crystal	space group	system	method	result
LaSc3B	Pm-3m, no. 221	-	WC	mean atomic volume 22 Å3/atom
CdCr5Tm	P6_3/mmc, no. 194	-	GGA-PBE	heat of formation 0.3 eV/atom
ordered Ta0.5Nb0.5N	P3m1, no. 156	-1% uniaxial strain along [11-20]	rSCAN	computed energy gap 0.0 eV
Ta3LaSr3O12	R3m, no. 160	-	WC	computed energy gap 3.2 eV